First-principles data

Compound & Symmetry & System & Method & Remark & Result \\
\hline
bare zinc-blende ZnS(110) & - & surface Zn atom (bonded to 2 S, and to O of the adsorbate; 0.4 Å below the adsorbate-free surface's top heavy atom; one of 2 alike) beside reacted O3 (split into 3 × O (on S and Zn)), at a coverage of 0.82/nm² & PBEsol ΔSCF on r²SCAN+rVV10 geometries & its lab check passed, but had no case like this; other products may be lower & Zn 2p3/2 binding energy shift relative to the substrate peak 0.05 eV \\
α-AlF3(01-12) with one added AlF3 unit & - & ligand transfer F* + HI → I* + HF, which hands I to the added Al atom (originally bonded to 5 F), 1.92 nm² cell & transition-state theory on RPBE//r²SCAN+rVV10 & r2SCAN+rVV10 missed its lab check on barriers; the barrier may be largely the molecule's release from another site & log10 of the gas-surface reaction rate per open site in s⁻¹ at 1 Torr and 150 °C, gas phase as the initial state -9.9; log10 of the gas-surface reaction rate per open site in s⁻¹ at 1 Torr and 250 °C, gas phase as the initial state -7.6; log10 of the gas-surface reaction rate per open site in s⁻¹ at 1 Torr and 350 °C, gas phase as the initial state -6.0 \\
amorphous In-Ga-Zn oxide (In:Ga:Zn = 1:3:2) & - & Ga atom (bonded to 5 O; 3.53 Å from the defect) at an O vacancy holding two H (charge +2; as one H on metal and a hydroxyl; the missing O was bonded to 1 Ga and 3 Zn; nearest metals Zn at 1.8 Å, Zn at 1.9 Å, Ga at 2.2 Å, Zn at 2.9 Å and Ga at 3.3 Å) & LAK on r²SCAN geometries & such values missed their lab check; a learned potential made the glass & ⁷¹Ga quadrupole coupling C_Q (eQV_zz/h) 15.8 MHz \\
In-segregated Cu(111)/wz-AlN(000-1) coincidence interface, N-terminated & - & one solute atom per 0.72 nm², with AlN strained -2.2% and -2.2% to fit a 13:9 surface-cell match at 13.9° rotation & GGA-PBEsol & the same calculation in r2SCAN missed its lab check; an idealized interface, with no sites tried inside the AlN; the cell's two interfaces act on each other across the thin layer; the fracture surfaces are metastable; the conductor would break within itself first; includes a transfer of charge that parted faces wouldn't have & Rice-Wang change in cleavage work per impurity atom (negative when embrittling), impurity left on the AlN side of the cleaved interface -2.10 eV \\
bare TiN (100) substrate & - & C atom (in C9H17N2Zr; bonded to H, 2 C and Zr; one of 5 alike) of the adsorbed product of the step ZrCp(NMe2)3 → Zr(C5H5)(NMe2)2* + NMe2*, at a coverage of 0.86/nm² & r²SCAN+rVV10 & the program warned about the relaxation's electronic state; the product may have lower forms & C-H bond distance 1.08 angstrom; length of the shortest carbon–carbon bond 1.42 angstrom; upper end of the C–C bond-length range 1.43 angstrom; C-Zr bond distance 2.50 angstrom; vertical distance above the highest heavy atom of the adsorbate-free surface 3.1 angstrom \\
Ge(111) whose top-layer Ge atoms each carry one H & - & etch step (*Ge)SiCl3 + H(g) → *Ge• + SiHCl3(g) (H• breaking the last Si-Ge back bond, from the Si side), 1.25 nm^2 surface supercell & rev-vdW-DF2//r²SCAN+rVV10 & not checked against measurements & reaction energy ΔE = E(separated products) − E(separated reactants) -1.18 eV; reaction energy with products still adsorbed, relative to the separated reactants -1.46 eV; desorption energy of the gaseous reaction product 0.28 eV \\
pristine InP(110) & - & reaction H2S(g) → SH* + H* (dissociative adsorption; SH goes to the In atom and H to the P atom) at two top atoms that face each other across a trough (bare In and bare P), slab area 1.47 nm² per cell & r²SCAN+rVV10 & its k-points omit Γ, so the gap may be too wide & theoretical E_gap (thin slab, incl. surface states, before reaction) 1.96 eV; theoretical energy gap of the thin slab including surface states at the reaction's saddle point 1.95 eV; theoretical post-reaction bandgap of the thin slab with surface states included and the products still adsorbed 1.84 eV \\
diamond cubic Si & Fd-3m & interstitial Ti, charge 0, spin 1, about C3v symmetry, nucleus: Si with 4 Si at 2.33 to 2.44 Å and 1 Ti at 2.43 Å, 2.43 Å from the atom with the most spin & HSE06 & the ground state is unsure; the isotropic part lacks core polarization & ²⁹Si a_iso 39.9 MHz; A_dip(²⁹Si) (A∥ = A_iso + 2A_dip) -0.87 MHz \\
3C-carborundum & F-43m & phosphorus–boron complex (PSi–BC), 3C polytype, charge +1, spin 1/2, about Cs symmetry, nucleus: Si with 3 C at 1.87 to 1.90 Å and 1 B at 2.01 Å, 2.01 Å from the atom with the most spin, mean of 2 alike & HSE06 & probably depends on the cell's size & integrated spin magnetization in the atom's Voronoi volume 0.070 electrons; l = 0 projected spin population in the atom's PAW sphere 0.002 electrons; site-projected net spin of p character (PAW sphere) 0.039 electrons; d-projected spin magnetization within the atom's PAW sphere 0.012 electrons \\
Si diffusion along the Σ19 (331)[1-10] symmetric tilt grain boundary in fcc Al & - & - & RPBE & the same calculation in r2SCAN missed its lab check & E_m(Si_Al–V_Al) along [1-10] 0.49 eV; E_m(Si_Al–V_Al) along [11-6] 0.85 eV; E_m(Si_i) along [1-10], interstitial or interstitialcy 0.22 eV; E_m(Si_i) along [11-6], interstitial or interstitialcy 0.88 eV \\
two-layer MoSSe stack with atomic planes S, Mo, Se, Se, Mo, S from bottom to top, in AbA AbA stacking & - & P_⊥ = 2 GPa, sites bottom → top, anions uppercase & rev-vdW-DF2 & not checked against measurements; sensitive to the choice of valence shells & generalised stacking-fault enthalpy measured from the AbA BcB registry 132.11 meV per unit cell; vdW gap d_vdW (atomic plane to atomic plane) 3.564 angstrom \\
amorphous indium-gallium oxide (1:1 In:Ga) & - & Ga atom (with a share of the trapped electrons; neighbours O at 1.83, 1.85 and 1.85 Å; nearest metal In at 2.79 Å; 1.63 Å from the defect) at an O vacancy with one H 4.3 Å away (charge -1; as H on metal; the missing O was bonded to 1 In and 2 Ga; the metals nearest to the vacant site are Ga at 1.6 Å, Ga at 1.7 Å, In at 1.8 Å, Ga at 2.7 Å and Ga at 4.2 Å) & LAK on r²SCAN geometries & such values missed their lab check; a learned potential made the glass; metals trap two of the electrons, and in HSE06 such forms are almost never as stable as charge +1; the sign means little, as η is near 1 & ⁷¹Ga quadrupole coupling C_Q (eQV_zz/h) 11.1 MHz; EFG tensor asymmetry 0.97 \\
alpha-quartz germanium(IV) oxide & P3_121 & hydrogen–hydrogen complex (H_i–H_i), charge 0, C2 symmetry, local vibrational mode: the highest of 5, mainly a stretch of H-H & r²SCAN & - & wave number within the harmonic approximation 4437 cm⁻¹; harmonic wavenumber with deuterium substituted for both of the defect's hydrogen atoms 3139 cm⁻¹ \\
pristine (010) facet of β-phase Ga2O3 & - & etch step Cl2(g) → Cl (on 1 O) + Cl (on 2 Ga), with the surface's O-Ga formed (Cl2 breaking its Cl-Cl bond), supercell cross-section 1.37 nm² & r²SCAN+rVV10 & the surface is metastable, as it has a lower form & HOMO level of the slab before the etch step (E_vac = 0) -6.44 eV; energy of the lowest unoccupied state of the initial slab, referenced to vacuum -4.57 eV; outward dipole moment of the cell at the TS relative to the unreacted surface -0.14 e Å \\
Si3N4/GaN structure with polar interfaces & - & N atom (bonded to 3 Ga at 1.87 to 1.88 Å; 3.6 Å from the defect's centre; 0.8 Å into the GaN from the interface at the N face (000-1) of GaN) at a Si dangling bond (backed by three N) (charge 0; spin moment 1 μB; 1.0 Å into the amorphous Si3N4 from the interface at the N face (000-1) of GaN) in a stack & HSE06 ΔSCF & atoms' shifts narrowly missed their lab check; one small model of the interface; the mean of any spin-split line & N 1s core-level shift relative to the mean binding energy inside defect-free GaN -0.90 eV \\
the reaction CH2* → CH* + H* on Si-terminated IrSi(011) (axes b < a < c) precovered with 7.6 Si per nm² & - & 1.57 nm² cell & harmonic transition-state theory on rev-vdW-DF2 & this method missed its lab check on clean surfaces' barriers & log10 of the forward rate constant in s⁻¹ at 200 °C 0.7; log10 of the forward rate constant in s⁻¹ at 300 °C 2.9; log10 of the forward rate constant in s⁻¹ at 400 °C 4.4; log10 of the reverse reaction rate per site in s⁻¹ at unit coverages and 300 °C -1.7 \\